Compound & System & Theory & Remark & Fraction of electrons reflected into a different band \\
\hline
Cu-terminated C2/m-CuAl(20$\bar{1}$) surface, atomically flat and clean & cut with its top layer 0.84 Å above the next (Al) layer, primitive surface cell, cell with β = 125° & r²SCAN & not checked against measurements & 0.36 \\
Mo(110) (bcc, clean flat surface) & primitive surface unit cell & r²SCAN & not checked against measurements & 0.07 \\
O-covered fcc Rh(100) with one adatom in each (1×1) surface unit cell in an ordered array & primitive surface unit cell & r²SCAN & not checked against measurements; the layer's order was imposed; the layer has no moiré or disorder to scatter from & 0.23 \\
Ti-terminated L10 TiAl(001) with a flat, clean surface & primitive surface unit cell & r²SCAN & not checked against measurements; a lower electronic state was found but not used & 0.01 \\
atomically smooth, adsorbate-free Si-terminated RhSi(100) with the MnP structure & as-cut spacing of 1.01 Å from the top layer to the (Rh) layer below, primitive surface cell & r²SCAN & not checked against measurements & 0.02 \\
Al/Ni-terminated Cmmm Ni5Al3(110) with a flat, clean surface & primitive surface cell, with the a axis shorter than b & r²SCAN & not checked against measurements & 0.23 \\
Al-terminated D023 Al3Zr(001) with a flat, clean surface & terminated with the top layer 2.14 Å above the next (Al/Zr) layer, (1×1) surface cell & r²SCAN & not checked against measurements & 0.00 \\
fluorite PtAl2(110) with a flat, clean surface & primitive surface unit cell & r²SCAN & not checked against measurements & 0.18 \\
Al-terminated θ-CuAl2(101) with a flat, clean surface & as-cut spacing of 1.19 Å from the top layer to the (Al) layer below, primitive surface cell & r²SCAN & not checked against measurements & 0.41 \\
Pnma Rh2Si(010) with a flat, clean surface & primitive surface unit cell & r²SCAN & not checked against measurements & 0.33 \\
Al-terminated C15 Al2Y(100) with a flat, clean surface & primitive surface unit cell & r²SCAN & not checked against measurements & 0.27 \\